DFT (r2SCAN) gives beta-diplatinum silicide a bulk modulus B of 218 GPa.